First-principles data

Compound	Space group	Method	Magnetization M [Bohr magnetons per atom]
FeTi5N6	C2/m	r²SCAN	0.34
MgZr4	I4/m	r²SCAN	0.07
FeCoRhIr	Pmmm	r²SCAN	0.00
Mn2MoAl	Fm-3m	r²SCAN	1.33
Sr3LaZn4	P4/mmm	r²SCAN	0.04
Co2Ni3Pt2	C2/m	r²SCAN	1.00
V3Fe	P4/mmm	r²SCAN	0.08
C14H10CuN4O6S2	P-1	r2SCAN+rVV10	0.00